DFT results

r²SCAN gives Ca3 La1 Rh1 (space group C2/m) an absorption of a small sphere in water (400 to 700 nm) of 36 μm²/μm³ and an absorption of a small sphere in water (700 to 1350 nm) of 7.6 μm²/μm³.

r²SCAN gives Hf1 Ir1 (space group P21/m) an absorption of a small sphere in water (400 to 700 nm) of 13 μm²/μm³ and an absorption of a small sphere in water (700 to 1350 nm) of 4.8 μm²/μm³.

r²SCAN predicts that Ag1 V1 Zr2 (space group P4/mmm) has an absorption of a small sphere in water (400 to 700 nm) of 13 μm²/μm³ and an absorption of a small sphere in water (700 to 1350 nm) of 5.3 μm²/μm³.

r2SCAN+rVV10 predicts that Ca1 Se2 Sn1 (space group P4/mmm) has an absorption of a small sphere in water (400 to 700 nm) of 16 μm²/μm³ and an absorption of a small sphere in water (700 to 1350 nm) of 3.0 μm²/μm³.

r²SCAN predicts that Pd1 Sn2 Zr6 (space group P-62m) has an absorption of a small sphere in water (400 to 700 nm) of 17 μm²/μm³ and an absorption of a small sphere in water (700 to 1350 nm) of 4.8 μm²/μm³.

r²SCAN predicts that Mg5 Pt1 (space group Cmcm) has an absorption of a small sphere in water (400 to 700 nm) of 13 μm²/μm³ and an absorption of a small sphere in water (700 to 1350 nm) of 2.0 μm²/μm³.

r²SCAN gives La2MgS3 (space group P-3m1) an absorption of a small sphere in water (400 to 700 nm) of 25 μm²/μm³ and an absorption of a small sphere in water (700 to 1350 nm) of 17 μm²/μm³.

r²SCAN predicts that Au4 Ca3 (space group R-3) has an absorption of a small sphere in water (400 to 700 nm) of 27 μm²/μm³ and an absorption of a small sphere in water (700 to 1350 nm) of 6.9 μm²/μm³.

r²SCAN predicts that ScGaGe (space group Cmmm) has an absorption of a small sphere in water (400 to 700 nm) of 12 μm²/μm³ and an absorption of a small sphere in water (700 to 1350 nm) of 4.1 μm²/μm³.

r²SCAN predicts that Ir2 Mg1 Y2 (space group Immm) has an absorption of a small sphere in water (400 to 700 nm) of 15 μm²/μm³ and an absorption of a small sphere in water (700 to 1350 nm) of 6.1 μm²/μm³.

r²SCAN predicts that Rh1 Ru1 (space group P-6m2) has an absorption of a small sphere in water (400 to 700 nm) of 6.0 μm²/μm³ and an absorption of a small sphere in water (700 to 1350 nm) of 2.1 μm²/μm³.

r²SCAN predicts that Nb6CrRu (space group I4/mmm) has an absorption of a small sphere in water (400 to 700 nm) of 11 μm²/μm³ and an absorption of a small sphere in water (700 to 1350 nm) of 3.5 μm²/μm³.

r2SCAN+rVV10 gives BaAgS2 (space group P4/mmm) an absorption of a small sphere in water (400 to 700 nm) of 25 μm²/μm³ and an absorption of a small sphere in water (700 to 1350 nm) of 11 μm²/μm³.

r²SCAN gives Ir1 Ru5 W2 (space group Amm2) an absorption of a small sphere in water (400 to 700 nm) of 6.1 μm²/μm³ and an absorption of a small sphere in water (700 to 1350 nm) of 3.4 μm²/μm³.

r²SCAN predicts that Fr2TlF4 (space group I4/mmm) has an absorption of a small sphere in water (400 to 700 nm) of 0.38 μm²/μm³ and an absorption of a small sphere in water (700 to 1350 nm) of 20 μm²/μm³.

r²SCAN predicts that BaCuSi2 (space group Pmmn) has an absorption of a small sphere in water (400 to 700 nm) of 10 μm²/μm³ and an absorption of a small sphere in water (700 to 1350 nm) of 5.7 μm²/μm³.

r²SCAN gives FeNi3Zn2 (space group P4/mmm) an absorption of a small sphere in water (400 to 700 nm) of 19 μm²/μm³ and an absorption of a small sphere in water (700 to 1350 nm) of 3.9 μm²/μm³.

r²SCAN gives C3 Gd2 Mo2 (space group C2/m) an absorption of a small sphere in water (400 to 700 nm) of 17 μm²/μm³ and an absorption of a small sphere in water (700 to 1350 nm) of 6.0 μm²/μm³.

r²SCAN predicts that Ag6ZnAl (space group P4/mmm) has an absorption of a small sphere in water (400 to 700 nm) of 27 μm²/μm³ and an absorption of a small sphere in water (700 to 1350 nm) of 1.2 μm²/μm³.

r²SCAN predicts that scandium monoselenide (space group P63/mmc) has an absorption of a small sphere in water (400 to 700 nm) of 37 μm²/μm³ and an absorption of a small sphere in water (700 to 1350 nm) of 7.2 μm²/μm³.

r²SCAN gives NbVGe4 (space group C2/m) an absorption of a small sphere in water (400 to 700 nm) of 8.9 μm²/μm³ and an absorption of a small sphere in water (700 to 1350 nm) of 4.2 μm²/μm³.

r²SCAN gives Nb2RhPd (space group P4/mmm) an absorption of a small sphere in water (400 to 700 nm) of 12 μm²/μm³ and an absorption of a small sphere in water (700 to 1350 nm) of 3.3 μm²/μm³.

r²SCAN gives B4 Pt1 Y1 (space group I4/mmm) an absorption of a small sphere in water (400 to 700 nm) of 16 μm²/μm³ and an absorption of a small sphere in water (700 to 1350 nm) of 6.2 μm²/μm³.

r²SCAN predicts that Ag4Au5Sn (space group P4/mmm) has an absorption of a small sphere in water (400 to 700 nm) of 22 μm²/μm³ and an absorption of a small sphere in water (700 to 1350 nm) of 2.2 μm²/μm³.

r2SCAN+rVV10 predicts that Al1 S2 Sn1 (space group P3m1) has an absorption of a small sphere in water (400 to 700 nm) of 25 μm²/μm³ and an absorption of a small sphere in water (700 to 1350 nm) of 7.4 μm²/μm³.

r²SCAN predicts that As6 Ir2 Ni4 Sr3 (space group Immm) has an absorption of a small sphere in water (400 to 700 nm) of 23 μm²/μm³ and an absorption of a small sphere in water (700 to 1350 nm) of 8.5 μm²/μm³.

r²SCAN predicts that Pt1 Rh2 Sc4 Zn1 (space group R-3m) has an absorption of a small sphere in water (400 to 700 nm) of 24 μm²/μm³ and an absorption of a small sphere in water (700 to 1350 nm) of 6.1 μm²/μm³.

r²SCAN predicts that Pt6 Rh2 Ta1 (space group P42/mnm) has an absorption of a small sphere in water (400 to 700 nm) of 9.7 μm²/μm³ and an absorption of a small sphere in water (700 to 1350 nm) of 3.2 μm²/μm³.

r2SCAN+rVV10 gives Au2 N2 Sr5 (space group C2/m) an absorption of a small sphere in water (400 to 700 nm) of 26 μm²/μm³ and an absorption of a small sphere in water (700 to 1350 nm) of 10 μm²/μm³.

r²SCAN gives Ba2 Bi1 O6 Zn1 (space group Fm-3m) an absorption of a small sphere in water (400 to 700 nm) of 10 μm²/μm³ and an absorption of a small sphere in water (700 to 1350 nm) of 22 μm²/μm³.

r²SCAN gives Zr6NbAu (space group I4/mmm) an absorption of a small sphere in water (400 to 700 nm) of 14 μm²/μm³ and an absorption of a small sphere in water (700 to 1350 nm) of 4.1 μm²/μm³.

r²SCAN gives Ga2 La3 Si2 (space group C2/m) an absorption of a small sphere in water (400 to 700 nm) of 13 μm²/μm³ and an absorption of a small sphere in water (700 to 1350 nm) of 5.1 μm²/μm³.